According to PBEsol on r2SCAN geometries, shear displacement of 1/2[1-10] across the (111) slip plane in silicon carbide (SiC) (#216) (in the shuffle set, with 10×10²⁰ free holes per cm³) (remark: not checked against measurements) has an unstable stacking-fault energy, also relaxed sideways of 3268 mJ/m².
According to HSE06 on r2SCAN geometries, shear displacement of 1/2[1-10] across the (111) slip plane in aluminum arsenide (AlAs) (#216) (in the shuffle set, with 10×10²⁰ free holes per cm³) (remark: not checked against measurements) has an unstable stacking-fault energy, also relaxed sideways of 1046 mJ/m².
At the RPBE on r2SCAN geometries level, shear displacement of 1/3[1-100] across the (0001) slip plane in magnesium (Mg) (#194) (remark: not checked against measurements) shows an unstable stacking fault energy γ_usf with relaxation only normal to the slip plane of 88.6 mJ/m² and a generalized stacking fault energy (GSFE) at the end of the slip path, relaxed only normal to the fault plane of 33.6 mJ/m².
According to DFT (r2SCAN), shear displacement of 1/6[11-2] across the (111) slip plane in aluminum antimonide (AlSb) (#216) (in the glide set, with 10×10²⁰ free holes per cm³) (remark: not checked against measurements) has an unstable stacking fault energy γ_usf with relaxation only normal to the slip plane of 845 mJ/m², a normalised shear displacement at the peak of the γ-line, out-of-plane relaxation only of 0.5, a theoretical shear strength from the maximum slope of the γ-surface slip path, with relaxation only perpendicular to the slip plane of 10.86 GPa and a generalized stacking fault energy (GSFE) at the end of the slip path, relaxed only normal to the fault plane of 23.9 mJ/m².
At the DFT (r2SCAN) level, shear displacement of 1/3[11-20] across the (0001) slip plane in titanium disilicide (TiSi2) (#180) (between atomic planes 2.19 Å apart) (remark: not checked against measurements) shows an unstable stacking fault energy γ_usf with relaxation only normal to the slip plane of 1498 mJ/m², a normalised shear displacement at the peak of the γ-line, out-of-plane relaxation only of 0.28 and a theoretical shear strength from the maximum slope of the γ-surface slip path, with relaxation only perpendicular to the slip plane of 19.53 GPa.
According to RPBE on r2SCAN geometries, shear displacement of 1/2[1-11] across the (110) slip plane in RuGa (#221) (remark: not checked against measurements) has an unstable stacking-fault energy, also relaxed sideways of 578 mJ/m².
According to PBEsol on r2SCAN geometries, shear displacement of 1/2[1-10] across the (110) slip plane in zirconium nitride (ZrN) (#225) (remark: not checked against measurements) has an unstable stacking fault energy γ_usf with relaxation only normal to the slip plane of 1522 mJ/m².
According to PBEsol on r2SCAN geometries, glide by [001] on the (110) slip plane of tungsten (W) (#229) (remark: not checked against measurements) has an unstable stacking fault energy γ_usf with relaxation only normal to the slip plane of 3465 mJ/m².
At the DFT (r2SCAN) level, shear displacement of 1/6[11-2] across the (111) slip plane in indium arsenide (InAs) (#216) (in the glide set) (remark: not checked against measurements) shows an unstable stacking fault energy γ_usf with relaxation only normal to the slip plane of 1044 mJ/m², a normalised shear displacement at the peak of the γ-line, out-of-plane relaxation only of 0.5, a theoretical shear strength from the maximum slope of the γ-surface slip path, with relaxation only perpendicular to the slip plane of 13.57 GPa and a generalized stacking fault energy (GSFE) at the end of the slip path, relaxed only normal to the fault plane of 33.9 mJ/m².
According to LDA on r2SCAN geometries, shear displacement of 1/3[2-1-10] across the (0001) slip plane in gallium arsenide (GaAs) (#186) (in the shuffle set) (remark: not checked against measurements) has an unstable stacking fault energy γ_usf with relaxation only normal to the slip plane of 1230 mJ/m².
According to HSE06 on r2SCAN geometries, shear displacement of 1/3[1-100] across the (0001) slip plane in aluminum nitride (AlN) (#186) (in the glide set) (remark: not checked against measurements) has an unstable stacking fault energy γ_usf with relaxation only normal to the slip plane of 2501 mJ/m² and a generalized stacking fault energy (GSFE) at the end of the slip path, relaxed only normal to the fault plane of 228 mJ/m².
At the DFT (r2SCAN) level, slip by 1/3[-12-10] on (10-11) in Hf (P63/mmc) (remark: not checked against measurements; this method probably overstates the magnetism) shows an unstable stacking-fault energy, also relaxed sideways of 900 mJ/m² and a u_max/u_slip on the γ-line, relaxed both normal to the plane and sideways of 0.5.
According to LDA on r2SCAN geometries, slip by 1/2[1-10] on (111) in C (Fd-3m) (in the shuffle set) (remark: not checked against measurements) has an unstable stacking-fault energy, also relaxed sideways of 9216 mJ/m².
According to HSE06 on r2SCAN geometries, shear displacement of 1/2[1-10] across the (111) slip plane in cadmium telluride (CdTe) (#216) (in the shuffle set, under 2% compressive biaxial strain in the plane) (remark: not checked against measurements) has an unstable stacking-fault energy, also relaxed sideways of 415 mJ/m².
According to RPBE on r2SCAN geometries, glide by [100] on the (001) slip plane of purple plague (AuAl2) (#225) (between atomic planes 1.50 Å apart) (remark: not checked against measurements) has an unstable stacking fault energy γ_usf with relaxation only normal to the slip plane of 1182 mJ/m².
According to PBEsol on r2SCAN geometries, slip by 1/2[1-10] on (110) in AlP (F-43m) (remark: not checked against measurements) has an unstable stacking-fault energy, also relaxed sideways of 1404 mJ/m².
According to DFT (r2SCAN), shear displacement of 1/2[1-10] across the (111) slip plane in boron arsenide (BAs) (#216) (in the glide set) (remark: not checked against measurements) has an unstable stacking-fault energy, also relaxed sideways of 2486 mJ/m² and a u_max/u_slip on the γ-line, relaxed both normal to the plane and sideways of 0.25.
At the DFT (r2SCAN) level, glide by [100] on the (011) slip plane of molybdenum disilicide (MoSi2) (#139) (between atomic planes 1.00 Å apart, under 3% tensile strain along the plane's normal, counting the work against that constant stress) (remark: not checked against measurements) shows an unstable stacking fault energy γ_usf with relaxation only normal to the slip plane of 1532 mJ/m², a normalised shear displacement at the peak of the γ-line, out-of-plane relaxation only of 0.5 and a theoretical shear strength from the maximum slope of the γ-surface slip path, with relaxation only perpendicular to the slip plane of 18.23 GPa.
According to DFT (r2SCAN), slip by 1/2[1-10] on (110) in TaC (Fm-3m) (under 3% tensile strain along the plane's normal, counting the work against that constant stress) (remark: not checked against measurements) has an unstable stacking fault energy γ_usf with relaxation only normal to the slip plane of 921 mJ/m², a normalised shear displacement at the peak of the γ-line, out-of-plane relaxation only of 0.28 and a theoretical shear strength from the maximum slope of the γ-surface slip path, with relaxation only perpendicular to the slip plane of 19.03 GPa.
According to LDA on r2SCAN geometries, shear displacement of 1/2[1-11] across the (110) slip plane in RuTi (#221) (remark: not checked against measurements) has an unstable stacking-fault energy, also relaxed sideways of 1665 mJ/m².
At the LDA on r2SCAN geometries level, shear displacement of 1/6[11-2] across the (111) slip plane in gallium antimonide (GaSb) (#216) (in the glide set, with 2×10²⁰ free electrons per cm³) (remark: not checked against measurements) shows an unstable stacking fault energy γ_usf with relaxation only normal to the slip plane of 1128 mJ/m² and a generalized stacking fault energy (GSFE) at the end of the slip path, relaxed only normal to the fault plane of 50.0 mJ/m².
At the DFT (r2SCAN) level, shear displacement of 1/2[1-10] across the (111) slip plane in zinc selenide (ZnSe) (#216) (in the shuffle set, with 2×10²⁰ free holes per cm³) (remark: not checked against measurements) shows an unstable stacking fault energy γ_usf with relaxation only normal to the slip plane of 857 mJ/m², a normalised shear displacement at the peak of the γ-line, out-of-plane relaxation only of 0.5 and a theoretical shear strength from the maximum slope of the γ-surface slip path, with relaxation only perpendicular to the slip plane of 7.20 GPa.
According to DFT (r2SCAN), slip by 1/2[110] on (001) in HfN (Fm-3m) (remark: not checked against measurements) has an unstable stacking-fault energy, also relaxed sideways of 2549 mJ/m² and a u_max/u_slip on the γ-line, relaxed both normal to the plane and sideways of 0.5.
According to LDA on r2SCAN geometries, shear displacement of 1/3[-1-123] across the (11-22) slip plane in indium nitride (InN) (#186) (between atomic planes 1.14 Å apart) (remark: not checked against measurements) has an unstable stacking fault energy γ_usf with relaxation only normal to the slip plane of 2324 mJ/m².